Calculated properties

Calculations on the etch step *Ga + *PH2 + HBr(g) → *Ga-Br + PH3(g) (HBr turning PH2 into PH3; once the site has reacted with 2 HBr) on bare GaP(110) (1.25 nm² cell) with r2SCAN+rVV10 (remark: the saddle covers only a later part of the step) yield a Bader atomic charge of the reacting phosphorus atom in the transition-state structure of 0.70 e, a Bader atomic charge of the reacting bromine atom in the transition-state structure of -0.28 e and a Bader atomic charge of the reacting hydrogen atom in the transition-state structure of 0.18 e.